Computed values

Q: What does r²SCAN give for RbP2IO8 in C2/m?
A: The conduction-band effective mass along b is 0.39 m_0 and the me* at 9° from a is 20 m_0.